DFT results

Within DD-PBE0 on HSE06 geometries, a germanium-on-aluminum substitution adjacent to an yttrium-on-aluminum substitution in corundum (aluminium oxide) (charge 0, spin 1/2, about C3 symmetry, nucleus: Al with 6 O at 1.84 to 1.99 Å, 3.49 Å from the atom with the most spin, mean of 3 alike) (remark: this charge is never the stable one; the isotropic part lacks core polarization) is found to have a ²⁷Al isotropic hyperfine coupling constant of 3.82 MHz and a b(²⁷Al) = (A∥ − A_iso)/2 of 0.75 MHz.
Within PBEsol on HSE06 geometries, a magnesium-on-aluminum substitution adjacent to a sulfur-on-nitrogen substitution in wurtzite aluminium nitride (P63mc, No. 186) (charge +1, spin 1/2, about Cs symmetry, nucleus: Al with 4 N at 1.86 to 1.96 Å, 1.96 Å from the atom with the most spin) (remark: the isotropic part lacks core polarization) is found to have a ²⁷Al isotropic hyperfine coupling constant of -16.8 MHz and a b(²⁷Al) = (A∥ − A_iso)/2 of 1.60 MHz.